## Al1 Cu1 Ir1 Ni1 [F-43m], (110) surface, film thickness 8.2 Å
PET-OMat-S (machine-learned potential) results
surface energy: 1.8 J/m2

## Br1 H1 O1 Sr1 [P6<sub>3</sub>mc], (11-20) surface, film thickness 8.3 Å
SevenNet-0 (machine-learned potential) results
surface energy: 0.4 J/m2

## Dy1 Ir2 Si2 [I4/mmm], (100) surface, film thickness 4.0 Å
GGA-PBEsol results
surface energy: 2.2 J/m2

## CsCl-type ThSe, (110) surface, film thickness 20.4 Å
PET-MAD-S 1.6 (machine-learned potential) results
surface energy: 0.8 J/m2

## Au1 Ni1 Ta1 Ti1 [P4mm], (110) surface, film thickness 9.0 Å
r2SCAN+rVV10 results
surface energy: 2.4 J/m2

## BaZn3Ga [I4mm], (100) surface, 9.0 Å film
PET-MAD-S 1.6 (machine-learned potential) results
surface energy: 0.8 J/m2

## Mg2Nb2O7 [C2/m], (110) surface, 15.5 Å film
r²SCAN results
surface energy: 0.8 J/m2

## C2 Nb1 Ta1 [R3m], (11-20) surface, film thickness 6.2 Å
GGA-PBEsol results
surface energy: 3.6 J/m2